Calculated properties

compound & symmetry & functional & result \\
\hline
Y2Cu2O5 & Pnma & Boltzmann equation in r2SCAN+U & fraction of the lattice thermal conductivity from wave-like tunneling at room temperature in r2SCAN with a Hubbard U correction 7 %; mean relative phonon linewidth at room temperature (r2SCAN+U) 2.4 % \\
CuMoO4-III & P-1 & Boltzmann equation in r2SCAN+U & fraction of the lattice thermal conductivity from wave-like tunneling at room temperature in r2SCAN with a Hubbard U correction 7 %; mean relative phonon linewidth at room temperature (r2SCAN+U) 2.2 % \\
Hg2Ni3TeO8 & P2/c & Boltzmann equation in r2SCAN+U & fraction of the lattice thermal conductivity from wave-like tunneling at room temperature in r2SCAN with a Hubbard U correction 3 %; mean relative phonon linewidth at room temperature (r2SCAN+U) 1.3 % \\
Zn2Ni3O8 & C2/m & Boltzmann equation in r2SCAN+U & fraction of the lattice thermal conductivity from wave-like tunneling at room temperature in r2SCAN with a Hubbard U correction 2 %; r2SCAN+U Boltzmann-transport phonon thermal conductivity anisotropy factor (highest/lowest direction) at room temperature 1.75; lattice thermal conductivity along the least conductive direction at room temperature (BTE, r2SCAN+U) 12.72 W/m·K; mean relative phonon linewidth at room temperature (r2SCAN+U) 1.1 %; Tr(κph)/3 at room temperature from the phonon Boltzmann equation at the r2SCAN+U level 17.47 W/m·K \\